PBEsol predicts that Y2TaN3O (Immm) has a heat of formation of -1.81 eV/atom. RPA@r²SCAN gives tungsten molybdenum nitride (W2Mo3N5) (P-6m2) a heat of formation of -0.24 eV/atom. PBEsol predicts that lanthanum copper oxide (LaCu2O4) (I41/a) has a heat of formation of -1.72 eV/atom. PET-OMat-S (machine-learned potential) gives Mo5Ru2 (C2/m) a heat of formation of 0.21 eV/atom. r²SCAN+rVV10 predicts that strontium titanium tin oxide (Sr2TiSnO6) (Fm-3m) has a heat of formation of -3.03 eV/atom. r2SCAN predicts that Pd3Sn (Fm-3m) has a heat of formation of -0.45 eV/atom. rev-vdW-DF2 predicts that titanium tantalum selenide (Ti3TaSe8) (P-3m1) has a heat of formation of -1.07 eV/atom. MACE-MPA-0 (machine-learned potential) gives Cd7In3O2 (Cmmm) a heat of formation of -0.24 eV/atom. MS2 gives TiN (P63/mmc) (remark: doubtful: it includes the strain energy of another functional's geometry) a heat of formation of -1.62 eV/atom. As measured, TiN (Fm-3m) has a formation enthalpy of -80 kcal/mol (298 K). PET-OMat-S (machine-learned potential) gives intermetallic Ta2CrCo (P4/mmm) a heat of formation of -0.12 eV/atom. r2SCAN predicts that barium lithium silicide (BaLiSi) (P63/mmc) (remark: doubtful: it relaxed to a cell whose proportions differ from the given one's by over 8%) has a heat of formation of -0.21 eV/atom. PBEsol gives NdTeF (P4/nmm) a heat of formation of -2.56 eV/atom. HSE06 gives zinc indium nitride (ZnInN) (P4/nmm) (remark: doubtful: it includes the strain energy of another functional's geometry) a heat of formation of 0.40 eV/atom. HSE06 gives PbO (lead monoxide) (F-43m) (remark: doubtful: it includes the strain energy of another functional's geometry) a heat of formation of -0.79 eV/atom. Measurements on PbO (phase not stated) find a formation enthalpy of -217.86 kJ/mol (298 K). PBEsol+D3(BJ) predicts that C4H6Te4 (P21/c) (remark: doubtful: it includes the strain energy of another functional's geometry) has a heat of formation of 0.25 eV/atom. vdW-DF-cx gives barium calcium hafnium oxide (BaCaHf2O6) (Pmm2) (remark: doubtful: it includes the strain energy of another functional's geometry) a heat of formation of -3.61 eV/atom. r2SCAN predicts that SrSO3 (P21/m) has a heat of formation of -2.41 eV/atom. In the lab, SrSO3 (phase not stated) shows a formation enthalpy of -1177 kJ/mol (298 K). PET-OMat-S (machine-learned potential) gives SrGa2P2 (P63/mmc) a heat of formation of -0.66 eV/atom. PBEsol gives Ni3Te4 (R-3m) a heat of formation of -0.14 eV/atom. MACE-MPA-0 (machine-learned potential) predicts that intermetallic MgNi4Ga3 (R-3m) has a heat of formation of -0.37 eV/atom. PBEsol gives titanium cobalt nickel silicide (TiCo2NiSi5) (P3m1) a heat of formation of -0.59 eV/atom. PBEsol predicts that lead sulfide (Pb6S5) (C2/m) has a heat of formation of -0.42 eV/atom. r²SCAN+rVV10 predicts that Hf2WS2Se4 (P3m1) (remark: doubtful: it includes the strain energy of another functional's geometry) has a heat of formation of -1.18 eV/atom. AM05 predicts that Cd5HgSSe5 (R3) (remark: doubtful: it includes the strain energy of another functional's geometry) has a heat of formation of -0.52 eV/atom.